Calculated properties

| Compound | Space group | Case | Method | Remark | E_f [eV atom⁻¹] |
|---|---|---|---|---|---|
| Mn₂Pd₄SiGe | Amm2, orthorhombic | m/n superlattice, m = 1, n = 1 | DFT (r2SCAN) | doubtful: it includes the strain energy of another functional's geometry | -0.5 |